DFT results

Calculations on the (100) MnP-type nickel germanide surface (7.9 Å slab) with WC yield a specific surface energy of 2.1 J/m2. With GGA-PBEsol, we obtain for the (100) surface of TiCrSi2 in Imm2 (8.9 Å film) (remark: doubtful) a specific surface energy of 2.2 J/m2.